Compound	Symmetry	System	Method	Result	experimental value
Mn3Ni3AsP2	P-6, no. 174	-	rev-vdW-DF2	density of states within about 0.2 eV of the Fermi level 0.626 states/eV per atom; spin polarisation near the Fermi level -62.88 %; largest spin moment on one atom 2.286 μB	-
cinnabar-type mercury telluride	-	-	GGA-PBEsol	formation energy -0.13 eV/atom	HgTe (F-43m): formation enthalpy = -7.6 kcal/mol (298 K)
SnReS2Se2	P3m1, no. 156	-	rev-vdW-DF2	formation energy -0.21 eV/atom	-
ordered In0.5Ga0.25Al0.25O	P-31m, no. 162	-0.5% (0001) biaxial strain	GGA-PBE	lattice constant a 5.148 Å; lattice constant c 13.16 Å; density 6.439 g/cm³; mean distance to the nearest neighbour 2.043 Å; shortest distance from In to its first shell of neighbours 2.290 Å; longest distance from In to its first shell of neighbours 2.293 Å	-